DFT results

When tetragonal Bi2GaBaLi [I-4m2] is calculated with DFT (PBEsol), the average DOS within approximately ±0.2 eV of the Fermi level is 0.177 states/eV per atom.